Calculated properties

rev-vdW-DF2 gives PbMgSe2 (Pmn21) a volume per atom of 25.4 Å³/atom. GGA-PBE gives YBiSe (P4/nmm) (wavelength: 633, thickness: 10) a chroma of 4, a solar-weighted absorptance of a planar surface of 46 %, a luminous transmittance T_lum at a film thickness of 10 nm of 38 % and a hyperbolic bandwidth of 1.28 eV. GGA-PBE predicts that K2Au (Fm-3m) (wavelength: 633, thickness: 10) has a minimum principal-axis plasma energy ħω_p,min of 2.36 eV, a transparency bandwidth above the lowest plasmon energy of 0.50 eV, a reflectivity at 633 nm of 49 %, a plasmonic figure of merit −ε′/ε″ at 633 nm of 0.77, a L* colour parameter of 67 and an a* of 2. r²SCAN predicts that LiTiPd2 (I4/mmm) has a hyperbolic bandwidth of 0.00 eV, a chroma of 6, a L* colour parameter of 78, an a* of 0.00, a CIE 1976 colour parameter b* of 6 and a minimum principal-axis plasma energy ħω_p,min of 3.26 eV. r2SCAN+rVV10, at 0 K, by one route gives Na2Sn(OH)6 (R-3) a spontaneous polarization of 0.0 μC/cm2. r2SCAN+D4 predicts that YGeTe3 (R-3) (remark: or more) has a heaviest principal electron mass of 50 m_e. optB86b-vdW predicts that 4H-PbI2 (P63mc) has an E_form of -0.63 eV atom⁻¹. In experiments on PbI2 (P-3m1), the formation enthalpy is -41.6 kcal/mol (298 K). r²SCAN gives Ti3CrNiH5 (Imm2) a volume per atom of 8.8 Å³/atom.